Calculated properties

- MnN (manganese mononitride) (#139), As substitutional on Mn, 1 of 16 replaced: MACE-MPA-0 (machine-learned potential) (remark: doubtful) energy of substitution 3.47 eV
- Li3RhH4 (Cmcm), Ni substituting for Rh, 1 in 8: DFT (PBEsol) energy of substitution 1.03 eV
- Ba2CuZnO4 (#123), Ga substitutional on Zn, 1 of 4 replaced: hybrid DFT (HSE06) (remark: doubtful) energy of substitution 0.47 eV
- Ca9Sn3O2 (#164), Ga substitutional on Sn (site 2 of 2), 1 of 6 replaced: hybrid DFT (HSE06) (remark: doubtful: it includes the strain energy of another functional's geometry) energy of substitution 1.61 eV